ordered Hf0.25Zr0.25Ti0.5S2 [No. 1] by DFT-PBEsol (remark: doubtful: it includes the strain energy of another functional's geometry) -> ΔH_mix relative to HfTiS4 (Pc) and ZrTiS4 (Pc) 0.216 meV atom⁻¹